[DFT-r2SCAN] CdGa4As4Se (R3m, no. 160): shear modulus = 38 GPa, Young modulus = 96 GPa
[DFT-r2SCAN] TiNb4C4 (I4/m, no. 87): shear modulus = 152 GPa, Young modulus = 375 GPa
[DFT-r2SCAN] CsAgTe2 (C2/m): shear modulus = 8 GPa, Young modulus = 21 GPa
[DFT-r2SCAN] AgCd (Pm-3m): shear modulus = 20 GPa, Young modulus = 55 GPa